Ag₂ZnSnTe₄ [I4̄, No. 82]
functional: r²SCAN with spin–orbit coupling
remark: The undoped crystal's own electrons and holes change the coefficient by 10 μV/K or more up to 10¹⁹ per cm³ at 600 K and up to 10¹⁹ at 900 K, and the second set's often at heavier doping and lower temperature too. Those values, of which some even have their sign reversed, hang on the gap, and on giving electrons and holes the same relaxation time. r2SCAN usually makes a gap too narrow. HSE06 gives these bands a gap of 0.69 eV
intrinsic carrier concentration at 300 K: 7.7e+15 per cm³
intrinsic carrier concentration at 600 K: 6.5e+17 per cm³
intrinsic carrier concentration at 900 K: 5.1e+18 per cm³

Sr₂MgP₂ [Cmc2₁, No. 36]
functional: r²SCAN with spin–orbit coupling
undoped Seebeck coefficient at 900 K: -498 uV/K

LaPd [Cmcm]
functional: DFT (r2SCAN)
remark: without LO-TO splitting
top zone-centre optical mode: 120 cm^-1

Sr₃CaO₄ [Pm3̄m, No. 221]
functional: hybrid DFT (HSE06)
electronic contribution to the dielectric constant: 3.37
index of refraction: 1.83
birefringence δ: 0.000
normal-incidence reflectance below the band gap: 0.087
electronic polarizability αe: 13.8 Å³ per formula unit

HgP2 [R3m], electrons
functional: HSE06 with spin–orbit coupling
maximum S²σ/τ at 300 K for abs(S) ≥ 100 μV/K: 28 ×10¹⁰ W/(m K² s)

Ba₅SnTe₆ [C2/m, No. 12]
functional: r²SCAN+rVV10
rms displacement of Te along the a axis at 298 K: 0.123 Å
rms displacement of Te along the b axis at 298 K: 0.122 Å
√⟨u_c²⟩ of Te at 298 K: 0.124 Å

Na3TlBr6 [P21/c]
functional: r²SCAN+rVV10
remark: without LO-TO splitting
top zone-centre optical mode: 189 cm^-1

CaBe₂As₂ [P3̄m1, No. 164]
functional: DFT (r2SCAN)
static k value: 14.6